L21 MnRh₂Si was studied in SevenNet-0 (machine-learned potential) (remark: without LO-TO splitting), where its highest optical phonon frequency at Γ equals 241 cm^-1.
Within PET-MAD-S 1.6 (machine-learned potential), VAu3Cu2 (space group P4/mmm) (remark: not the ground state; without LO-TO splitting) is found to have a highest optical phonon frequency at Γ of 240 cm^-1.
L12 HfPt3 (space group Pm-3m) (-1.5% biaxial strain in the (001) plane) was studied in DFT-PBEsol (remark: without LO-TO splitting), where its highest optical phonon frequency at Γ equals 179 cm^-1.
Within SevenNet-l3i5 (machine-learned potential), rhombohedral Cd₃Hg₂SSe₄ (space group R3m, no. 160) (remark: without LO-TO splitting) is found to have a highest optical phonon frequency at Γ of 247 cm^-1.
Within AM05, NiAs-type magnesium telluride (space group P6₃/mmc, no. 194) (+1.5% (112̄0) biaxial strain) (remark: without LO-TO splitting) is found to have a highest optical phonon frequency at Γ of 297 cm^-1.
Within DFT-r2SCAN, CrB-type niobium monoboride (+1.6% (001) biaxial strain) (remark: without LO-TO splitting) is found to have a highest optical phonon frequency at Γ of 631 cm^-1.
rhombohedral Ge₃Si₁₁ (space group R3m, no. 160) (+0.8% axial strain in the [11̄00] direction) was studied in DFT-PBEsol (remark: without LO-TO splitting), where its highest optical phonon frequency at Γ equals 493 cm^-1.
Within SevenNet-0 (machine-learned potential), monoclinic Na₂AuCuSe₂ (space group C2/m, no. 12) (remark: without LO-TO splitting) is found to have a highest optical phonon frequency at Γ of 284 cm^-1.